DFT results

Task: estimate the PBEsol+D3 result for CsCdI2Br in Pmmm.
Answer: lowest zone-center optical phonon frequency (negative if imaginary) 26.85 cm-1

Task: estimate the PBEsol result for trigonal Te in P3121.
Answer: lowest zone-center optical phonon frequency (negative if imaginary) 80.28 cm-1

Task: estimate the MACE-MPA-0 (machine-learned potential) result for trigonal ordered In0.5Al0.5P0.5As0.5 in P3m1.
Answer: lowest zone-center optical phonon frequency (negative if imaginary) 80.94 cm-1

Q: What does SevenNet-0 (machine-learned potential) give for KLiNb2Se4 in P-3m1?
A: The lowest zone-center optical phonon frequency (negative if imaginary) is 33.18 cm-1.

Q: What does PET-OMat-S (machine-learned potential) give for hexagonal Si3Sb4 in P6_3/m?
A: The lowest zone-center optical phonon frequency (negative if imaginary) is -53.60 cm-1.

Q: What does PW91 give for trigonal Mg3As2 in P-3m1 (in the Mg3Sb2 lattice)?
A: The lowest zone-center optical phonon frequency (negative if imaginary) is -123.8 cm-1.

Task: estimate the MACE-MPA-0+D3(BJ) (machine-learned potential) result for HfSSe in P2/m.
Answer: lowest zone-center optical phonon frequency (negative if imaginary) 53.00 cm-1

Task: estimate the PBE result for zinc blende CdTe (uniaxial strain ε = -1.5% along [111]).
Answer: lowest zone-center optical phonon frequency (negative if imaginary) 131.2 cm-1